Ga3MgNi4 (space group R-3m), Al(Ga) defect (8-fold site), 1 in 12; DFT-PBEsol; substitution energy -0.46 eV
orthorhombic Cu2GeSe3 (space group Imm2), Te substituting for Se (next to 2 Cu and 2 Ge), 1 in 15; r2SCAN+SOC (remark: doubtful: it includes the strain energy of another functional's geometry); substitution energy 0.41 eV
chalcopyrite ZnSnAs2 (space group I-42d), W substituting for Zn, 1 in 8; hybrid DFT (HSE06) (remark: doubtful: it includes the strain energy of another functional's geometry); substitution energy 3.61 eV
CV2 (space group P-3m1), Ir(V) defect, 1 in 18; r2SCAN+SOC; substitution energy 0.94 eV
AgF12Nb2, Br(F) defect (site 3 of 6) in a sheet, 1 in 24; SevenNet-l3i5 (machine-learned potential); substitution energy 1.83 eV
ordered HgS0.25Se0.75 (space group Pmn21), As(Se) defect (site 1 of 2), 1 in 12; vdW-DF2 (remark: doubtful: it includes the strain energy of another functional's geometry); substitution energy 1.32 eV
GaMgRh (space group P31m), Cd(Mg) defect, 1 in 9; DFT (r2SCAN); substitution energy 0.62 eV
InGaZnO4 (IGZO) (space group R3m), Hg(In) defect, 1 in 4; DFT (r2SCAN); substitution energy 5.05 eV